At the rev-vdW-DF2 level, CH₃C adlayer on the Ir(100) surface (1.19 nm² cell) shows a work function (6.7 per nm²) of 4.06 eV, a mean Bader charge per adsorbate (6.7 per nm²) of -0.38 e, a work function (7.6 per nm²) of 3.77 eV, a mean Bader charge per adsorbate (7.6 per nm²) of -0.34 e, a work function (8.4 per nm²) of 3.58 eV and a mean Bader charge per adsorbate (8.4 per nm²) of -0.33 e.

According to r²SCAN, a suspended 0.79 nm diameter [110]-oriented nanowire of cubic TaC in #225 (14 atoms per repeat, as Ta7C7) (remark: this method missed its lab check on elements' work functions; magnetic here, unlike the bulk, perhaps spuriously) has a work function of 4.40 eV.

According to RPBE//r2SCAN+rVV10, Rh(111) slab, initially bare, with Cl surface coverage of 4.0 atoms per square nanometre (0.75 nm² cell) (remark: r2SCAN+rVV10 missed its lab check on level shifts; r2SCAN+rVV10's magnetism here may be an artefact) has a work function of 4.88 eV and a change in work function from the unmodified surface of -0.11 eV.

At the PBEsol on rescaled r2SCAN geometries level, a free-standing 3.99 nm thick (110) film of Nb in Im-3m (17 atomic layers) (remark: this method missed its lab check on elements' work functions) shows a work function of 4.61 eV.

According to r2SCAN+rVV10, initially clean ZrN(100) after adsorption of 28.6 O atoms per nm² (0.84 nm² cell) (remark: a rebuilt layer, which a real surface needn't reach; its electronic state is in doubt; the slab may be too thin) has a work function of 4.95 eV and a change in work function from the unmodified surface of 2.67 eV.

At the PBEsol on rescaled r2SCAN geometries level, a substrate-free layer, 2.25 nm thick, parallel to the (010) plane of orthorhombic TiSi₂ in #63 (16 atomic layers, both faces Si-terminated and cut 1.99 Å above the next Ti layer) (remark: this method missed its lab check on elements' work functions) shows a work function of 5.18 eV.

According to PBEsol on rescaled r2SCAN geometries, a substrate-free layer, 1.08 nm thick, parallel to the (0001) plane of hexagonal Os in #194 (5 atomic layers, with 7.7 F atoms/nm² adsorbed in an ordered layer on the top face) (remark: this method missed its lab check on elements' work functions) has a work function (mean of the top and bottom faces) of 6.13 eV.

At the RPBE on rescaled r2SCAN geometries level, a substrate-free layer, 1.94 nm thick, parallel to the (101̄0) plane of hexagonal IrAl₃ in #194 (16 atomic layers, both faces Al-terminated) (remark: this method missed its lab check on elements' work functions; partly reconstructed from the ideal cut) shows a work function of 4.17 eV.